DFT results

We ran LAK on r²SCAN+rVV10 geometries on Br-doped 2H-WS<sub>2</sub> (P63/mmc, 6.25% of S sites substituted, 2.3×10²¹ cm⁻³) (neutral dopants periodically arranged in the layered bulk, cell fixed to the undoped r2SCAN+rVV10 one, spin-orbit interaction omitted) (remark: not checked against measurements) and found that its rms electron–impurity matrix element times supercell volume at momentum transfer 1.14 Å⁻¹, 0.01 eV from the band edge is 44 eV Å³.
When the gas-phase oxidative addition Rh(Me-amd)(CO)2 + H2 → RhH2(Me-amd)(CO)2 (Me-amd: N,N'-dimethylacetamidinate) is calculated with transition-state theory with Eckart tunneling on ωB97M-V//ωB97X-D3(BJ) (remark: this method missed its lab check on rates; may be far slower at low pressure), the log₁₀ of the rate coefficient in cm³ molecule⁻¹ s⁻¹ at 100 °C in the high-pressure limit is -22.7, the log₁₀ of the rate coefficient in cm³ molecule⁻¹ s⁻¹ at 200 °C in the high-pressure limit is -20.4, the log₁₀ of the rate coefficient in cm³ molecule⁻¹ s⁻¹ at 300 °C in the high-pressure limit is -18.9 and the log₁₀ of the rate coefficient in cm³ molecule⁻¹ s⁻¹ at 400 °C in the high-pressure limit is -17.9.
When vacancy-compensated Ga-doped Hf<sub>0.5</sub>Zr<sub>0.5</sub>O<sub>2</sub> in the antipolar Pbca structure, 6.25% Ga on cation sites, 1.56% V_O on O sites (ε<sub>xx</sub> = ε<sub>yy</sub> = 0% referred to the polar phase's (111) plane, this phase's own lowest-energy orientation, one SQS realization, Hf<sub>15</sub>Zr<sub>15</sub>Ga<sub>2</sub>O<sub>63</sub>) is calculated with r2SCAN meta-GGA (remark: not checked against measurements), the pseudocubic lattice parameter, shortest axis is 5.014 angstrom, the intermediate axis length of the pseudocubic unit cell is 5.081 angstrom and the length of the longest pseudocubic cell edge is 5.237 angstrom.
We ran r²SCAN+rVV10 on polar o-HfO<sub>2</sub> with 6.25% of the cations replaced by La and 1.56% of the O sites left vacant as compensation ((001) epitaxial film, -1% biaxial strain, alloy modeled by one Hf<sub>30</sub>La<sub>2</sub>O<sub>63</sub> SQS) (remark: not checked against measurements) and found that its ⟨ε^S⟩, static relative permittivity is 21.2, its film k value (static, out-of-plane, fixed strain) is 22.7, its average high-frequency dielectric constant ε<sub>∞</sub> is 4.72, its ε<sub>11</sub>^S (static, a = long axis) is 19.0, its static dielectric tensor component ε<sub>22</sub> at constant strain is 22.0 and its static dielectric tensor component ε<sub>33</sub> at fixed strain, with 3 along the polar axis c is 22.7.
We ran PBEsol ΔSCF on r²SCAN+rVV10 geometries on a C atom (in C2H6N; bonded to 3 H and N; one of 2 alike) of the adsorbed product of the step SiMe3(NMe2) → SiMe3* + NMe2* on bare MgO(100) (coverage 0.71 per nm²) (remark: its lab check passed, but had no case like this; the product may have lower forms) and found that its carbon 1s ionisation energy referred to the adsorbate-free surface's vacuum level after calibration against a single measured line is 288.95 eV.
When F-covered InP(110) at a coverage of 5.4 F atoms/nm², starting from the clean surface (simulation cell with a 1.47 nm² cross-section parallel to the surface) is calculated with r²SCAN+rVV10 (remark: a rebuilt layer, which a real surface needn't reach; from a provisional projection), the ICOHP(F-P), mean for added F bonded to 1 P is -9.46 eV and the mean ICOBI per F–P bond, added F with 1 P neighbors is 0.64.
We ran PBEsol ΔSCF on r²SCAN geometries on a H–P defect pair (H<sub>i</sub>–P<sub>N</sub>) in GaN (charge +1, atom: Ga with 2 N at 1.85 Å, 1 H at 1.90 Å and 1 P at 2.18 Å, 1.9 Å from the defect) (remark: such values missed their lab check, which had only other elements) and found that its E<sub>B</sub>(Ga 2p) − E<sub>B</sub>(Ga 2p, perfect crystal) is 1.09 eV.
We ran B2GP-PLYP-D3(BJ)//ωB97X-D3(BJ) on the gas-phase dissociation InCl3(PMe3) → InCl3 + PMe3 (remark: not checked against measurements) and found that its bond dissociation energy at 0 K is 1.63 eV.